CaNi2In5 in Immm, no. 71
functional: r2SCAN
unscreened Drude plasma energy: 4.56 eV
smallest principal Drude plasma energy ħω_p: 4.14 eV
lowest bulk plasmon energy: 11.83 eV
−ε′/ε″ (633 nm): 0.28
solar-weighted absorptance of an optically thick sample: 38 %
daylight transmission at 10 nm thickness: 24 %